[HSE06] Sr2As(100) surface [I4/mmm, tetragonal], 9.5 Å slab (remark: doubtful: it includes the strain energy of another functional's geometry): surface energy = 0.36 J/m²
[r2SCAN] Heusler NbCo2Al(110) surface, 4.2 Å slab (remark: doubtful: it includes the strain energy of another functional's geometry): surface energy = 2.54 J/m²
[PET-OMat-S (machine-learned potential)] Y2Au2Bi(100) surface [P4/mbm, tetragonal], 11.8 Å slab: surface energy = 0.88 J/m²
[MACE-MPA-0 (machine-learned potential)] PdAu2Sn4 [C2/m], (110) surface, 3.9 Å film: surface energy = 0.54 J/m²
[HISS+SOC] Na2PtS2 [Immm], (010) surface, 6.6 Å film (remark: doubtful: it includes the strain energy of another functional's geometry): surface energy = 0.35 J/m²
[optPBE-vdW] ordered In0.25Al0.75As0.25Sb0.75(010) surface [Cm, monoclinic], 10.8 Å slab (remark: doubtful: it includes the strain energy of another functional's geometry): surface energy = 0.57 J/m²
[SevenNet-l3i5 (machine-learned potential)] Ti5AlPb2 [I4/mcm], (101) surface, 4.6 Å film: surface energy = 0.87 J/m²
[MACE-MPA-0 (machine-learned potential)] MoSi2-type Ti2Pd(101) surface, 11.8 Å slab: surface energy = 1.97 J/m²
[r2SCAN] ordered Cd0.4Hg0.6S0.2Te0.8(010) surface [Cm, monoclinic], 4.5 Å slab: surface energy = 0.16 J/m²
[PBEsol] YGaGe [P3m1], (11-20) surface, 8.2 Å film (remark: doubtful: the cells may differ in a second way, such as a distortion that only some of them made, so their differences needn't come from the stated change): surface energy = 0.96 J/m²
[SG4] KAcSeTe(11-20) surface [R3m, rhombohedral], 7.0 Å slab (remark: doubtful: it includes the strain energy of another functional's geometry): surface energy = 0.59 J/m²
[PBEsol] NbIr2Cu(100) surface [I4/mmm, tetragonal], 3.9 Å slab: surface energy = 3.03 J/m²